| compound | symmetry | case | theory | result |
|---|---|---|---|---|
| M'-YTaO4 | P2/c | +3.6% shear strain between [100] and [010] | HSE06 | average nearest-neighbor distance ⟨d_NN⟩ 1.970 Å; minimum distance from Ta to its nearest neighbors 1.862 Å; longest Ta–neighbour distance in the first coordination sphere 2.229 Å |
| As5Ga2In3 | C2, No. 5 | biaxial ε_∥ = -1.2%, (100) plane | PBEsol | volume 25.6 Å3/atom |